Simulation summary

With B3LYP-D4/C-PCM, we obtain for the fourth transition state in the aqueous cleavage of the Si-Ge bond of SiF3-Ge(GeH3)3 (a cluster model of SiGe) by HF2⁻ (3 further explicit waters, etchant at 1 mol/L, associative path; at this point: H transfer) a Si-Ge distance (bond to the leaving group) of 4.539 Å and a magnitude of the imaginary frequency of 1266 cm-1. Calculations on the intermediate in the aqueous oxidation of the Si-Ge bond of Si(GeH3)(OH)F-GeH3 (a cluster model of SiGe) by H2O2 (3 further explicit waters, etchant at 1 mol/L, multistep oxidation; at this point: adduct) with B3LYP-D4/C-PCM yield a Si-Ge distance (bond to the leaving group) of 2.414 Å. Calculations on TS3 (aq.) of Si-Ge bond hydrolysis in cluster Si(OH)3-Ge(GeH3)3 modelling SiGe by neutral water (3 further explicit waters, in pure water, associative path; at this point: H transfer) with B3LYP-D4/C-PCM yield a Si-Ge distance (bond to the leaving group) of 4.091 Å and a magnitude of the imaginary frequency of 63 cm-1. With B3LYP-D4/C-PCM, we obtain for TS1 (aqueous Si–Ge cleavage by HF2⁻, Si(GeH3)(SiH3)(OH)-GeH3 cluster model of SiGe) (3 further explicit waters, etchant at 1 mol/L, associative path; at this point: Si-F forms and 2 H transfers) a Si-Ge distance (bond to the leaving group) of 2.449 Å, a magnitude of the imaginary frequency of 138 cm-1, a Si-F distance (forming bond) of 2.202 Å and an angle between the forming bond and the bond to the leaving group of 177 degrees. With B3LYP-D4/C-PCM, we obtain for the third transition state (TS3) on the pathway in which OH⁻ attacks Si(GeH3)(OH)2-GeH3 (a cluster representing SiGe) in water and cleaves its Si–Ge bond (no further explicit waters, etchant at 1 mol/L, associative path; at this point: H transfer) a Si-Ge distance (bond to the leaving group) of 4.133 Å and a magnitude of the imaginary frequency of 1390 cm-1. Calculations on the second transition state of Si-Ge bond rupture in SiH(OH)2-GeH3, modelling SiGe, by HF2⁻(aq) with NH4⁺(aq) (3 further explicit waters, etchant at 1 mol/L, its parts already together, associative path; at this point: Si-Ge breaks) with B3LYP-D4/C-PCM yield a Si-Ge distance (bond to the leaving group) of 3.061 Å and a magnitude of the imaginary frequency of 107 cm-1. With B3LYP-D4/C-PCM, we obtain for TS1 (aqueous Si–Ge cleavage by HF2⁻, Si(GeH3)(OH)F-GeH3 cluster model of SiGe) (3 further explicit waters, etchant at 1 mol/L, associative path; at this point: Si-F forms) a Si-Ge distance (bond to the leaving group) of 2.393 Å, a magnitude of the imaginary frequency of 68 cm-1, a Si-F distance (forming bond) of 2.193 Å and an angle between the forming bond and the bond to the leaving group of 81 degrees. With B3LYP-D4/C-PCM, we obtain for TS2 of H2O2-mediated oxidation of the Si-Ge bond in the Si(GeH3)(OH)2-GeH3 cluster (SiGe model) in aqueous solution (1 further explicit water, etchant at 1 mol/L, multistep oxidation; at this point: Ge-O forms, Si-Ge breaks, O-O breaks and H transfer) a Si-Ge distance (bond to the leaving group) of 2.520 Å and a magnitude of the imaginary frequency of 417 cm-1. With B3LYP-D4/C-PCM, we obtain for the SiGe model cluster SiH2(GeH3)-GeH3 at the third transition state of its silicon–germanium bond cleavage by HF in aqueous medium (6 further explicit waters, etchant at 1 mol/L, associative path; at this point: H transfer) a Si-Ge distance (bond to the leaving group) of 3.935 Å and a magnitude of the imaginary frequency of 813 cm-1.